We ran PET-MAD (a learned potential, unrelaxed) on the indium dopant replacing silicon at site 3 of plane 2, next to 2 Ni, 2 Ge and 2 Si atoms, at the interface between Si$_{0.5}$Ge$_{0.5}$ and amorphous Ni$_{0.50}$(Si,Ge)0.50 (sample 3) and found that its bulk-to-site segregation energy is 0.603 eV. When Se for Si in plane 1 (site 1, with 2 Ti and 3 Si as neighbours) at a contact of amorphous Ti0.50Si0.50 on Si, wide sample 1 is calculated with PET-MAD (a learned potential, unrelaxed), the bulk-to-site segregation energy is -2.24 eV. We ran HSE06 + SOC on wide sample 9 of the a-Ti$_{0.50}$(Si,Ge)0.50/Si$_{0.5}$Ge$_{0.5}$ interface with the Ge atom at film site 5 replaced by Sb (coordination shell of 2 Ti, 2 Ge and 2 Si) and found that its bulk-to-site segregation energy is -1.24 eV and its n-SBH change is -0.0266 eV. We ran PET-MAD (a learned potential, unrelaxed) on B for Si in plane 4 (site 1, with 4 Si as neighbours) at a contact of amorphous Ti0.50Si0.50 on Si, sample 11 and found that its bulk-to-site segregation energy is -0.472 eV. We ran HSE06 + SOC on wide model 7 of the a-Ti$_{0.50}$(Si,Ge)0.50/Si$_{0.5}$Ge$_{0.5}$ interface with S_Ge in plane 3 (site 6, first shell of 1 Ge and 3 Si) and found that its bulk-to-site segregation energy is -1.33 eV and its n-SBH change is -0.246 eV. When B for Si in plane 3 (site 3, with 4 Si as neighbours) at a contact of amorphous Ni0.50Si0.50 on Si, sample 1 is calculated with r²SCAN (VASP, relaxed), the bulk-to-site segregation energy is -0.277 eV, the n-SBH change is 0.360 eV and the ΔV on dopant incorporation is -10.0 Å^3. We ran PET-MAD (a learned potential, unrelaxed) on P at void site 1 (no neighbors) in the film of an a-Ti$_{0.50}$(Si,Ge)0.50/Si$_{0.5}$Ge$_{0.5}$ contact (sample 17) and found that its bulk-to-site segregation energy is 1.72 eV. We ran r²SCAN (VASP, relaxed) on Ga for Ge in the film (site 11, with 5 Ti, 2 Ge and 1 Si as neighbours) at a contact of amorphous Ti0.50(Si,Ge)0.50 on Si0.5Ge0.5, sample 11 and found that its bulk-to-site segregation energy is -0.51 eV, its n-SBH change is -0.00594 eV and its ΔV on dopant incorporation is -2.70 Å^3. When Se replacing Si in the amorphous Ti$_{0.50}$(Si,Ge)0.50 contact film on Si$_{0.5}$Ge$_{0.5}$ (site 6, 4 Ti and 2 Si neighbors, wide sample 10) is calculated with PET-MAD (a learned potential, unrelaxed), the bulk-to-site segregation energy is -2.11 eV. We ran HSE06 + SOC on In_Si in layer 1 of the a-Ti$_{0.50}$(Si,Ge)0.50/Si$_{0.5}$Ge$_{0.5}$ contact (wide sample 9, site 2, coordination: 1 Ti, 1 Ge, 3 Si) and found that its bulk-to-site segregation energy is -1.20 eV and its n-SBH change is 0.0112 eV. We ran PET-MAD (a learned potential, unrelaxed) on P for Si in plane 1 (site 3, with 4 Ti and 2 Si as neighbours) at a contact of amorphous Ti0.50Si0.50 on Si, sample 7 and found that its bulk-to-site segregation energy is -0.756 eV. When the tin impurity occupying silicon site 1 in plane 4, surrounded by 4 Si, at an amorphous Zr$_{0.50}$Si$_{0.50}$ contact on silicon (sample 2) is calculated with r²SCAN (VASP, relaxed, cells: 2, spin orbit: False), the bulk-to-site segregation energy is 0.0962 eV, the n-SBH change is -0.0195 eV and the ΔV on dopant incorporation is 6.56 Å^3. We ran HSE06 + SOC on Sn for Si in the film (site 7, with 7 Ti and 1 Si as neighbours) at a contact of amorphous Ti0.50Si0.50 on Si, sample 15 and found that its bulk-to-site segregation energy is -0.288 eV and its n-SBH change is -0.0339 eV. When the antimony impurity occupying silicon site 3 in plane 3, surrounded by 4 Si, at an amorphous Ti$_{0.50}$Si$_{0.50}$ contact on silicon (sample 1) is calculated with HSE06 + SOC, the bulk-to-site segregation energy is -0.59 eV and the n-SBH change is -0.277 eV. We ran r²SCAN (VASP, relaxed) on the arsenic dopant replacing germanium at site 6 of plane 1, next to 1 Ti, 1 Ge and 2 Si atoms, in an amorphous Ti$_{0.50}$(Si,Ge)0.50 contact to Si$_{0.5}$Ge$_{0.5}$ (wide sample 6) and found that its bulk-to-site segregation energy is -1.45 eV, its n-SBH change is -0.120 eV and its ΔV on dopant incorporation is 1.60 Å^3. We ran r²SCAN (VASP, relaxed) on the carbon impurity occupying silicon site 1 in plane 3, surrounded by 4 Si, at an amorphous Ni$_{0.50}$Si$_{0.50}$ contact on silicon (sample 3) and found that its bulk-to-site segregation energy is -0.235 eV, its n-SBH change is -0.017 eV and its ΔV on dopant incorporation is -17.7 Å^3. When the arsenic impurity occupying silicon site 1 in plane 2, surrounded by 4 Si, at an amorphous Ti$_{0.50}$Si$_{0.50}$ contact on silicon (sample 15) is calculated with r²SCAN (VASP, relaxed, force limit: 0.01), the bulk-to-site segregation energy is -0.413 eV, the n-SBH change is -0.274 eV and the ΔV on dopant incorporation is 2.41 Å^3. We ran HSE06 + SOC on the gallium impurity occupying silicon site 2 in plane 4, surrounded by 4 Si, at an amorphous Co$_{0.50}$Si$_{0.50}$ contact on silicon (sample 2) and found that its bulk-to-site segregation energy is -0.285 eV and its n-SBH change is 0.568 eV. We ran r²SCAN (VASP, relaxed, force limit: 0.01) on wide sample 3 of the a-Ti$_{0.50}$(Si,Ge)0.50/Si$_{0.5}$Ge$_{0.5}$ interface with the Ge atom at film site 17 replaced by C (coordination shell of 5 Ti, 1 Ge and 3 Si) and found that its bulk-to-site segregation energy is -1.69 eV, its n-SBH change is -0.0176 eV and its ΔV on dopant incorporation is -12.5 Å^3. When Sn_Si at the a-Hf$_{0.50}$Si$_{0.50}$/Si contact (sample 3, plane 2, site 2, neighbours: 1 Hf, 4 Si) is calculated with r²SCAN (VASP, relaxed, spin orbit: False), the bulk-to-site segregation energy is -0.284 eV, the n-SBH change is 0.129 eV and the ΔV on dopant incorporation is 10.1 Å^3. We ran r²SCAN (VASP, relaxed, k points: 4) on the gallium impurity occupying silicon site 1 in plane 3, surrounded by 4 Si, at an amorphous Ti$_{0.50}$Si$_{0.50}$ contact on silicon (sample 7) and found that its bulk-to-site segregation energy is -0.827 eV, its n-SBH change is 0.402 eV and its ΔV on dopant incorporation is 2.01 Å^3. When wide model 3 of the a-Ti$_{0.50}$Si$_{0.50}$/Si interface with Al_Si in plane 5 (site 3, 4 Si in the first shell) is calculated with HSE06 (VASP, unrelaxed), the bulk-to-site segregation energy is -0.964 eV and the n-SBH change is 0.464 eV. We ran HSE06 + SOC on Sb_Si at the a-Ni$_{0.50}$Si$_{0.50}$/Si contact (sample 4, plane 1, site 1, neighbours: 1 Ni, 3 Si) and found that its bulk-to-site segregation energy is -1.16 eV and its n-SBH change is -0.303 eV. We ran PET-MAD (a learned potential, unrelaxed) on an atom of carbon neighbouring 1 Ti in a cavity of the amorphous Ti$_{0.50}$Si$_{0.50}$ overlayer contacting the Si substrate (site 1 of sample 11) and found that its bulk-to-site segregation energy is 0.36 eV.